First-principles data

With r2SCAN, we obtain for LaRuAl4Si2 in P4/mmm an ε1 at 633 nm of -0.20 and an ε″(633 nm) of 24. With r2SCAN, we obtain for CaCo2Si2 in I4/mmm an ε1 at 633 nm of -1.4 and an ε″(633 nm) of 12. With r2SCAN, we obtain for Sc6SbSe2S3 in C2/m an ε1 at 633 nm of -1.8 and an ε″(633 nm) of 8.1. With r2SCAN, we obtain for Co2NiZn in P4mm an ε1 at 633 nm of -12 and an ε″(633 nm) of 20. Calculations on TiIrCuZn in F-43m with r2SCAN yield an ε1 at 633 nm of 9.9 and an ε″(633 nm) of 24. Calculations on BaPtBiSb in Cmcm with r2SCAN+rVV10 yield an ε1 at 633 nm of 2.0 and an ε″(633 nm) of 17. With r2SCAN, we obtain for Mg2Al7 in P-31m an ε1 at 633 nm of -44 and an ε″(633 nm) of 24. With r2SCAN, we obtain for V8Pt in I4/mmm an ε1 at 633 nm of -4.8 and an ε″(633 nm) of 25.